{"formula": "gas-phase electron-impact dissociative ionization SiH₂ClBr + e⁻ → Cl⁺ + SiH₂Br + 2e⁻", "xc": "B2GP-PLYP-D3(BJ)//ωB97X-D3(BJ)", "remark": "not checked against measurements", "0 K thermochemical threshold energy [eV]": 17.48}
{"formula": "gas-phase ion-pair formation e⁻ + AlMe2(NSi2H6) → AlMe(NSi2H6)⁺ (rearranged) + CH3⁻ + e⁻", "xc": "ωB97M-V//ωB97X-D3(BJ)", "remark": "not checked against measurements", "0 K thermochemical threshold energy [eV]": 9.62}